DFT results

Crystal; Space group; Method; Remark; Total-energy difference E − E_P42/nmc [meV/atom]
ZrSe2; I41/amd; LDA; doubtful: it includes the strain energy of another functional's geometry; -91.01
hafnium(IV) sulfide (HfS2); Pca21, #29; MS2; doubtful: it includes the strain energy of another functional's geometry; -150.1
anatase-type ZrO2; I41/amd; SevenNet-l3i5 (machine-learned potential); -; -26.93
monoclinic HfO2; P21/c; LDA; doubtful: it includes the strain energy of another functional's geometry; -42.62
zirconium disulphide (ZrS2); P21/c, #14; GFN1-xTB (tight binding); -; -50.01